Computed values

compound; system; functional; remark; result
native oxide of tungsten, modeled as amorphous WO3 with 4.1 OH per nm²; "reaction BuPO3H2 → O2P(OH)Bu* + H* (by O-H scission; BuPO3H2 = butylphosphonic acid), in-plane cell area 1.46 nm²"; r²SCAN+rVV10; "one patch of a glass that a learned potential made; the product is barely a minimum"; "r(H–O) for the bond formed, product structure 1.05 Å; r(O–W) for the bond formed, product structure 2.00 Å"
amorphous HfO2 with 6.7 OH/nm²; "reaction iPrOH → OiPr* + H* (by O-H scission; iPrOH = isopropanol), in-plane cell area 1.19 nm²"; r²SCAN+rVV10; one patch of a glass that a learned potential made; "r(H–O) for the bond formed, product structure 0.97 Å; r(O–Hf) for the bond formed, product structure 2.00 Å"
methylated amorphous SiO2 with 2.8 Si-CH3/nm² and 1.4 OH/nm² (model of SiOCH); "reaction C3H9Si* + H2O → C3H10OSi + H* at a full inhibitor layer of (dimethylamino)trimethylsilane (bound by SiMe3(NMe2) + H* → SiC3H9* + C2H7N; 0.7 per nm²), in-plane cell area 1.45 nm²"; r²SCAN+rVV10; "one patch of a glass that a learned potential made; the slab may have a lower form"; r(H–O) for the bond formed, product structure 0.96 Å
AlN(0001), with NH2 on three in four of the top Al atoms and NH3 on the rest, carrying the product of N-H* + RuO4 → N-RuO3(OH)*; reaction RuO3(OH)* + H2 → RuHO2(OH)2*, in-plane cell area 1.00 nm²; r²SCAN+rVV10; "other bonds change too; the polar slab has an unscreened field; the reference surface relaxed to a lower form; the surface rearranged as it relaxed"; "r(H–O) for the bond formed, product structure 0.97 Å; r(Ru–H) for the bond formed, product structure 1.64 Å"
OH-covered Cu2O(100) (5.6 bridging OH per nm²), a model for native Cu oxide; reaction O-H* + RuO4 → O-RuO3(OH)*, in-plane cell area 1.43 nm²; r²SCAN+rVV10; -; "r(H–O) for the bond formed, product structure 0.97 Å; r(Ru–O) for the bond formed, product structure 1.99 Å"